First-principles data

- monoclinic hafnium oxide (space group P21/c), pair made of Sn replacing Hf and In replacing Hf, charge 0, spin 1/2, about C1 symmetry, nucleus: Hf with 7 O at 2.04 to 2.22 Å, 2.22 Å from the atom with the most spin: DD-PBE0 on HSE06 geometries (remark: a lower, rearranged state exists; the isotropic part lacks core polarization) isotropic component of the ¹⁷⁷Hf hyperfine tensor -14.8 MHz, ¹⁷⁷Hf anisotropic hyperfine parameter b (A∥ = a + 2b) -0.69 MHz
- HfZrO4 (space group Pc), La on Zr's site next to a vacancy of O, polar orthorhombic phase, Hf and Zr in alternate (001) planes, charge 0, spin 1/2, on the O site with 1 Hf and 2 Zr at a mean 2.11 Å, about C1 symmetry, nucleus: Hf with 7 O at 2.03 to 2.26 Å, 3.51 Å from the atom with the most spin: PBEsol on HSE06 geometries (remark: the isotropic part lacks core polarization) isotropic component of the ¹⁷⁷Hf hyperfine tensor 24.5 MHz, ¹⁷⁷Hf anisotropic hyperfine parameter b (A∥ = a + 2b) 0.72 MHz